non-crystalline InGaZnO4, Zn atom (neighbours O at 1.96, 1.96 and 2.04 Å; H at 1.63 Å; nearest metal Zn at 2.96 Å; 1.63 Å from the defect) at interstitial H (charge -1; as H on metal; nearest metals Zn at 1.6 Å, Zn at 1.7 Å, In at 3.2 Å, In at 3.2 Å and Ga at 3.3 Å)
functional: LAK on r2SCAN geometries
remark: such values missed their lab check; a learned potential made the glass; usually not the lowest form at this charge; the sign means little, as η is near 1
quadrupole coupling C_Q of ⁶⁷Zn: 14.0 MHz
field-gradient asymmetry η: 0.87